Simulation summary

Hf₃O₃N₂ [Cm, monoclinic]; r²SCAN with HSE06 band edges (remark: only lower bounds; With the donors and the acceptors in one growth, its two limits cross, so at every Fermi level some native defect's formation energy is below zero, and by these energies the crystal would disorder or decompose in that growth); p-type doping limit above the VBM: 2.62 eV; n-type pinning energy below the conduction band minimum: 2.02 eV
Y₂Ba₂O₅ [C2/m, monoclinic]; r²SCAN with HSE06 band edges (remark: only lower bounds); p-type doping limit above the VBM: 0.69 eV
tetragonal LaOF [P4/nmm, tetragonal]; r²SCAN with HSE06 band edges; p-type doping limit above the VBM: 1.51 eV; n-type pinning energy below the conduction band minimum: 0.90 eV
Zr2WO4(PO4)2 [Pbcn]; r²SCAN with HSE06 band edges; p-type doping limit above the VBM: 1.70 eV; n-type pinning energy below the conduction band minimum: 1.00 eV
Mg3Nb6O11 [P-3m1]; r²SCAN with HSE06 band edges; p-type doping limit above the VBM: -0.28 eV; n-type pinning energy below the conduction band minimum: -0.41 eV
YOF [Pnma, orthorhombic]; r²SCAN with HSE06 band edges; p-type doping limit above the VBM: 1.70 eV; n-type pinning energy below the conduction band minimum: 1.06 eV
Ba2TmNbO6 [Fm-3m]; r²SCAN with HSE06 band edges (remark: only lower bounds); p-type doping limit above the VBM: 1.20 eV; n-type pinning energy below the conduction band minimum: -0.15 eV